Ga2 N1 P1 in P-4m2, #115 by PET-OMat-S (machine-learned potential) → energy of mixing from GaN and GaP in the F-43m structure 219.9 meV/atom